DFT results

According to r2SCAN+rVV10//rev-vdW-DF2, the reaction Ir(CH2CHCHCH2)Cp(g) → Ir(s) + 9/2 C2H2(g) + H2(g) (remark: this method missed its lab check, putting depositions too far uphill) has an electronic energy of reaction of 9.44 eV, a free energy of reaction, ΔG_r, at 200 °C and a partial pressure of 1 bar for each gas of 5.39 eV, a free energy of reaction, ΔG_r, at 300 °C and a partial pressure of 1 bar for each gas of 4.66 eV and a free energy of reaction, ΔG_r, at 400 °C and a partial pressure of 1 bar for each gas of 3.93 eV.
At the rev-vdW-DF2 level, the reaction Cu(P(CH3)3)(acac)(g) + 3 Al(C2H5)3(g) → CuAl2(s) + Al(C2H5)2(acac)(g) + P(CH3)3(g) + 7 C2H4(g) + 7/2 H2(g) (acac: acetylacetonate) (remark: this method missed its lab check, putting depositions too far uphill) shows an electronic energy of reaction of 3.34 eV, a free energy of reaction, ΔG_r, at 200 °C and a partial pressure of 1 bar for each gas of -2.68 eV, a free energy of reaction, ΔG_r, at 300 °C and a partial pressure of 1 bar for each gas of -3.72 eV and a free energy of reaction, ΔG_r, at 400 °C and a partial pressure of 1 bar for each gas of -4.76 eV.
At the rev-vdW-DF2 level, the reaction MoH2Cp2(g) + 20 N2O(g) → Mo(s) + 10 CO2(g) + 6 H2(g) + 20 N2(g) (remark: this method missed its lab check, putting depositions too far uphill) shows an electronic energy of reaction of -46.00 eV, a free energy of reaction, ΔG_r, at 200 °C and a partial pressure of 1 bar for each gas of -57.82 eV, a free energy of reaction, ΔG_r, at 300 °C and a partial pressure of 1 bar for each gas of -59.93 eV and a free energy of reaction, ΔG_r, at 400 °C and a partial pressure of 1 bar for each gas of -62.08 eV.
According to RPBE//rev-vdW-DF2, the reaction Ru(acac)3(g) + 3/2 BH3(g) → Ru(s) + 3/2 BH2OC(CH3)(CHC(CH3)(O))(g) + 3/2 Hacac(g) (Hacac: acetylacetone (enol), acac: acetylacetonate) (remark: this method missed its lab check, putting depositions too far uphill) has an electronic energy of reaction of -3.83 eV, a free energy of reaction, ΔG_r, at 200 °C and a partial pressure of 1 bar for each gas of -4.21 eV, a free energy of reaction, ΔG_r, at 300 °C and a partial pressure of 1 bar for each gas of -4.31 eV and a free energy of reaction, ΔG_r, at 400 °C and a partial pressure of 1 bar for each gas of -4.40 eV.
According to optB88-vdW//rev-vdW-DF2, Rh(s) formation from RhF6(g) and 3 Al(CH3)3(g) with 3 Al(CH3)F2(g) and 6 CH3(g) as by-products (remark: this method missed its lab check, putting depositions too far uphill) has an electronic energy of reaction of -4.97 eV, a free energy of reaction, ΔG_r, at 200 °C and a partial pressure of 1 bar for each gas of -8.94 eV, a free energy of reaction, ΔG_r, at 300 °C and a partial pressure of 1 bar for each gas of -9.66 eV and a free energy of reaction, ΔG_r, at 400 °C and a partial pressure of 1 bar for each gas of -10.36 eV.
According to RPBE//rev-vdW-DF2, the reaction 1/5 Mo3Si(s) + MoCl4(g) → 8/5 MoCl2(s) + 1/5 SiCl4(g) (remark: this method missed its lab check, putting depositions too far uphill) has an electronic energy of reaction of -1.04 eV, a free energy of reaction, ΔG_r, at 200 °C and a partial pressure of 1 bar for each gas of -0.03 eV, a free energy of reaction, ΔG_r, at 300 °C and a partial pressure of 1 bar for each gas of 0.17 eV and a free energy of reaction, ΔG_r, at 400 °C and a partial pressure of 1 bar for each gas of 0.37 eV.
At the RPBE//rev-vdW-DF2 level, the reaction Mo(C6H6)2(g) + 2 SiHCl3(g) + 2 H2(g) → MoSi2(s) + 2 C6H6(g) + 6 HCl(g) (remark: this method missed its lab check, putting depositions too far uphill) shows an electronic energy of reaction of 1.03 eV, a free energy of reaction, ΔG_r, at 200 °C and a partial pressure of 1 bar for each gas of -1.03 eV, a free energy of reaction, ΔG_r, at 300 °C and a partial pressure of 1 bar for each gas of -1.45 eV and a free energy of reaction, ΔG_r, at 400 °C and a partial pressure of 1 bar for each gas of -1.87 eV.
At the rev-vdW-DF2 level, the reaction Ti(CH3)Cl3(g) + 7/2 SiH3N(CH3)2(g) → TiSi2(s) + 7/2 CH3NCH2(g) + 3/2 SiCl2(g) + 13/2 H2(g) + CH4(g) (remark: this method missed its lab check, putting depositions too far uphill) shows an electronic energy of reaction of 5.75 eV, a free energy of reaction, ΔG_r, at 200 °C and a partial pressure of 1 bar for each gas of 0.29 eV, a free energy of reaction, ΔG_r, at 300 °C and a partial pressure of 1 bar for each gas of -0.69 eV and a free energy of reaction, ΔG_r, at 400 °C and a partial pressure of 1 bar for each gas of -1.67 eV.
At the RPBE//rev-vdW-DF2 level, the reaction TiCl4(g) + 5/2 [AlI3]2(g) + 7/2 H2(g) → TiAl(s) + 4 AlClI2(g) + 7 HI(g) (remark: this method missed its lab check, putting depositions too far uphill) shows an electronic energy of reaction of 7.88 eV, a free energy of reaction, ΔG_r, at 200 °C and a partial pressure of 1 bar for each gas of 4.38 eV, a free energy of reaction, ΔG_r, at 300 °C and a partial pressure of 1 bar for each gas of 3.73 eV and a free energy of reaction, ΔG_r, at 400 °C and a partial pressure of 1 bar for each gas of 3.09 eV.
According to rev-vdW-DF2, the reaction 3 RhF6(g) + 17/6 Si3H8(g) → Rh3Si4(s) + 9/2 SiF4(g) + 34/3 H2(g) (remark: this method missed its lab check, putting depositions too far uphill) has an electronic energy of reaction of -51.15 eV, a free energy of reaction, ΔG_r, at 200 °C and a partial pressure of 1 bar for each gas of -56.10 eV, a free energy of reaction, ΔG_r, at 300 °C and a partial pressure of 1 bar for each gas of -57.05 eV and a free energy of reaction, ΔG_r, at 400 °C and a partial pressure of 1 bar for each gas of -58.00 eV.
According to optB88-vdW//rev-vdW-DF2, the reaction Co(Me-amd)2(g) + AlI3(g) → CoAl(s) + 2 CH3CN(g) + 2 HCN(g) + H2(g) + 3/2 I2(g) + 2 CH4(g) (Me-amd: N,N'-dimethylacetamidinate) (remark: this method missed its lab check, putting depositions too far uphill) has an electronic energy of reaction of 4.09 eV, a free energy of reaction, ΔG_r, at 200 °C and a partial pressure of 1 bar for each gas of -0.75 eV, a free energy of reaction, ΔG_r, at 300 °C and a partial pressure of 1 bar for each gas of -1.62 eV and a free energy of reaction, ΔG_r, at 400 °C and a partial pressure of 1 bar for each gas of -2.48 eV.
According to optB88-vdW//rev-vdW-DF2, the reaction Rh(C2H4)2Cp(g) + SiHCl3(g) + 3/2 H2(g) → RhSi(s) + CpH(g) + 2 C2H4(g) + 3 HCl(g) (remark: this method missed its lab check, putting depositions too far uphill) has an electronic energy of reaction of 1.12 eV, a free energy of reaction, ΔG_r, at 200 °C and a partial pressure of 1 bar for each gas of -0.77 eV, a free energy of reaction, ΔG_r, at 300 °C and a partial pressure of 1 bar for each gas of -1.15 eV and a free energy of reaction, ΔG_r, at 400 °C and a partial pressure of 1 bar for each gas of -1.52 eV.
According to RPBE//rev-vdW-DF2, the reaction 27/4 CoSi2(s) + Co(CO)3(NO)(g) → 1/4 Si3N4(s) + 31/4 CoSi(s) + 2 SiO2(s) + 3 SiC(s) (remark: this method missed its lab check, putting depositions too far uphill) has an electronic energy of reaction of -12.98 eV, a free energy of reaction, ΔG_r, at 200 °C and a partial pressure of 1 bar for each gas of -11.04 eV, a free energy of reaction, ΔG_r, at 300 °C and a partial pressure of 1 bar for each gas of -10.65 eV and a free energy of reaction, ΔG_r, at 400 °C and a partial pressure of 1 bar for each gas of -10.26 eV.
At the RPBE//rev-vdW-DF2 level, the reaction NiCp(NO)(g) + 5 SiH2Cl2(g) → NiSi2(s) + CpH(g) + 3 SiCl2(g) + 4 HCl(g) + NH3(g) + H2O(g) (remark: this method missed its lab check, putting depositions too far uphill) shows an electronic energy of reaction of 2.82 eV, a free energy of reaction, ΔG_r, at 200 °C and a partial pressure of 1 bar for each gas of 0.32 eV, a free energy of reaction, ΔG_r, at 300 °C and a partial pressure of 1 bar for each gas of -0.24 eV and a free energy of reaction, ΔG_r, at 400 °C and a partial pressure of 1 bar for each gas of -0.80 eV.
According to RPBE//rev-vdW-DF2, the reaction 3 Ir(CH2CHCH2)3(g) + 10 SiH2I2(g) → Ir3Si5(s) + 5 SiI4(g) + 9 CH3CHCH2(g) + 11/2 H2(g) (remark: this method missed its lab check, putting depositions too far uphill) has an electronic energy of reaction of -12.10 eV, a free energy of reaction, ΔG_r, at 200 °C and a partial pressure of 1 bar for each gas of -15.84 eV, a free energy of reaction, ΔG_r, at 300 °C and a partial pressure of 1 bar for each gas of -16.68 eV and a free energy of reaction, ΔG_r, at 400 °C and a partial pressure of 1 bar for each gas of -17.52 eV.
According to RPBE//rev-vdW-DF2, the reaction Nb(CH3O)5(g) + Si2H6(g) → NbSi2(s) + 5 CO(g) + 21/2 H2(g) (remark: this method missed its lab check, putting depositions too far uphill) has an electronic energy of reaction of 8.11 eV, a free energy of reaction, ΔG_r, at 200 °C and a partial pressure of 1 bar for each gas of -1.89 eV, a free energy of reaction, ΔG_r, at 300 °C and a partial pressure of 1 bar for each gas of -3.57 eV and a free energy of reaction, ΔG_r, at 400 °C and a partial pressure of 1 bar for each gas of -5.25 eV.
At the optB88-vdW//rev-vdW-DF2 level, the reaction Co(acac)3(g) + 2/3 Si3H8(g) → CoSi2(s) + 2 CH3CCH(g) + 3 CH2CO(g) + 3 CO(g) + 37/6 H2(g) (acac: acetylacetonate) (remark: this method missed its lab check, putting depositions too far uphill) shows an electronic energy of reaction of 11.86 eV, a free energy of reaction, ΔG_r, at 200 °C and a partial pressure of 1 bar for each gas of 1.50 eV, a free energy of reaction, ΔG_r, at 300 °C and a partial pressure of 1 bar for each gas of -0.33 eV and a free energy of reaction, ΔG_r, at 400 °C and a partial pressure of 1 bar for each gas of -2.16 eV.
At the RPBE//rev-vdW-DF2 level, the reaction Ni(CO)4(g) + SiH3N(CH3)2(g) → NiSi(s) + CH3NCH2(g) + 4 CO(g) + 2 H2(g) (remark: this method missed its lab check, putting depositions too far uphill) shows an electronic energy of reaction of 2.90 eV, a free energy of reaction, ΔG_r, at 200 °C and a partial pressure of 1 bar for each gas of -0.61 eV, a free energy of reaction, ΔG_r, at 300 °C and a partial pressure of 1 bar for each gas of -1.26 eV and a free energy of reaction, ΔG_r, at 400 °C and a partial pressure of 1 bar for each gas of -1.90 eV.
According to RPBE//rev-vdW-DF2, the reaction 3 Mo(CO)6(g) + 2 SiHCl3(g) → Mo3Si(s) + SiCl4(g) + 18 CO(g) + 2 HCl(g) (remark: this method missed its lab check, putting depositions too far uphill) has an electronic energy of reaction of 13.93 eV, a free energy of reaction, ΔG_r, at 200 °C and a partial pressure of 1 bar for each gas of 2.14 eV, a free energy of reaction, ΔG_r, at 300 °C and a partial pressure of 1 bar for each gas of -0.11 eV and a free energy of reaction, ΔG_r, at 400 °C and a partial pressure of 1 bar for each gas of -2.32 eV.
According to optB88-vdW//rev-vdW-DF2, the reaction Pt(CH2CHCH2)2(g) + SiH2I2(g) → PtSi(s) + 2 CH3CHCH2(g) + I2(g) (remark: this method missed its lab check, putting depositions too far uphill) has an electronic energy of reaction of -2.00 eV, a free energy of reaction, ΔG_r, at 200 °C and a partial pressure of 1 bar for each gas of -2.64 eV, a free energy of reaction, ΔG_r, at 300 °C and a partial pressure of 1 bar for each gas of -2.79 eV and a free energy of reaction, ΔG_r, at 400 °C and a partial pressure of 1 bar for each gas of -2.94 eV.
According to optB88-vdW//rev-vdW-DF2, the reaction 5/2 [AlCl3]2(g) + TiF4(g) + 13/2 H2(g) → Al3Ti(s) + 2 AlClF2(g) + 13 HCl(g) (remark: this method missed its lab check, putting depositions too far uphill) has an electronic energy of reaction of 16.41 eV, a free energy of reaction, ΔG_r, at 200 °C and a partial pressure of 1 bar for each gas of 12.68 eV, a free energy of reaction, ΔG_r, at 300 °C and a partial pressure of 1 bar for each gas of 11.92 eV and a free energy of reaction, ΔG_r, at 400 °C and a partial pressure of 1 bar for each gas of 11.17 eV.
At the RPBE//rev-vdW-DF2 level, the reaction 2 Ru(chd)(CO)3(g) + 6 SiH3Cl(g) → Ru2Si3(s) + 2 chd(g) + 3 SiCl2(g) + 6 CO(g) + 9 H2(g) (chd: 1,3-cyclohexadiene) (remark: this method missed its lab check, putting depositions too far uphill) shows an electronic energy of reaction of 5.71 eV, a free energy of reaction, ΔG_r, at 200 °C and a partial pressure of 1 bar for each gas of -2.54 eV, a free energy of reaction, ΔG_r, at 300 °C and a partial pressure of 1 bar for each gas of -4.08 eV and a free energy of reaction, ΔG_r, at 400 °C and a partial pressure of 1 bar for each gas of -5.62 eV.
According to optB88-vdW//rev-vdW-DF2, the reaction [NiCl2]2(g) + 4 SiH2Cl2(g) → Ni2Si(s) + 3 SiCl4(g) + 4 H2(g) (remark: this method missed its lab check, putting depositions too far uphill) has an electronic energy of reaction of -6.27 eV, a free energy of reaction, ΔG_r, at 200 °C and a partial pressure of 1 bar for each gas of -6.59 eV, a free energy of reaction, ΔG_r, at 300 °C and a partial pressure of 1 bar for each gas of -6.63 eV and a free energy of reaction, ΔG_r, at 400 °C and a partial pressure of 1 bar for each gas of -6.67 eV.